Simulation summary

transition-state theory on optB88-vdW//r²SCAN+rVV10 gives the reaction Ru(tmm)(CO)3 → Ru(tmm)(CO)2* + CO (Ru(tmm)(CO)3 = tricarbonyl(trimethylenemethane)ruthenium) at a full inhibitor layer of butyl(dimethylamino)dimethylsilane (bound by SiMe2(nBu)(NMe2) + H* → SiC6H15* + C2H7N; 0.7 per nm²) on methylated amorphous SiO₂ with 2.8 Si-CH₃/nm² and 1.4 OH/nm² (model of SiOCH) (cell footprint 1.45 nm², gas pressure set to 10 Pa) (remark: not checked against measurements; from a constrained structure, not a true saddle; one patch of a glass that a learned potential made; the slab may have a lower form; with estimated vibrations) a common logarithm of the net per-site reaction rate in s⁻¹ at 150 °C, competition from other reactions ignored of -15.7, a common logarithm of the net per-site reaction rate in s⁻¹ at 250 °C, competition from other reactions ignored of -12.6 and a common logarithm of the net per-site reaction rate in s⁻¹ at 350 °C, competition from other reactions ignored of -10.6.